Q: What does r²SCAN give for O-vacancy defect near the interface of an amorphous Al2O3 film on amorphous SiO2 (6.1 Å into the amorphous SiO2 from interface 1, total charge 0, reaction: among the atoms of Si-Si + a free H atom, a step that forms Si-H) (remark: one path at one site in one model; may include a change elsewhere in the stack; the start is hardly a minimum; not checked against measurements)?
A: The initial-state energy relative to the neutral site and a free H atom is -0.07 eV.